Crystal & Space group & Method & Enthalpy of mixing ΔH$_{mix}$ from the Pm end members GaAl$_{3}$N$_{3}$As and GaAl$_{3}$N$_{3}$P [meV/atom] \\
\hline
Ga2Al6N6AsP & Cm & DFT-PBEsol & 2.505 \\